DFT results

## tetragonal In2Hg5Te8(001) slab (space group I-4m2, tetragonal)
GGA-PBE results
ionization potential (IP): 5.12 eV

## trigonal ScTlTe2(0001) slab (space group P-3m1, trigonal)
r²SCAN+rVV10 results
ionization potential (IP): 3.75 eV

## trigonal HgSb2O6(0001) slab (space group P-31m, trigonal)
r²SCAN+rVV10 results
ionization potential (IP): 7.49 eV

## PbI2 (space group Pmmn), (001) surface
rev-vdW-DF2 results
ionization potential (IP): 6.57 eV